Calculated properties

Ti–O bond cleavage in Ti(OH)₂F-OTi(OH)₃ (a cluster model of TiO₂) by H₂O₂ in aqueous solution with the reagent's O–O bond left intact, 3 additional explicit water molecules, 1 M etchant, pathway in which the metal first binds the incoming group by ωB97M-V/SMD//B3LYP-D4 (remark: this method missed its lab check; includes the metal's uptake of water; the metal may hold too few waters; forms with a further bridge, which can be much lower, were left out) => relative electronic energy of TS4 (Ti–O bond breaking, separated reactants set to zero) -92.4 kJ mol⁻¹